Calculated properties

[r²SCAN] Cs3LaF7 (Cm): net magnetization = 0.1 μ_B/atom
[r²SCAN+rVV10] Cs2NbI2Cl4 (I4/mmm): net magnetization = 0.1 μ_B/atom
[r²SCAN+U] Na2NiMnO4 (P2/m): net magnetization = 0.1 μ_B/atom
[r²SCAN] ordered Ba0.3Sr0.6Ca0.1 (P21/m): net magnetization = 0.0 μ_B/atom